DFT results

With r2SCAN+rVV10, we obtain for Cmcm Pd3S(001) on Fm-3m PbTe(110) a shortest distance across the interface of 2.64 Å and an interface dipole barrier of -0.26 eV.